GeAs4O12 (Pbcn), (110) slab by r2SCAN meta-GGA -> surface energy γ 0.46 J/m2
Fe8Co2Si (C2/m), (201) surface by r2SCAN meta-GGA -> surface energy γ 2.63 J/m2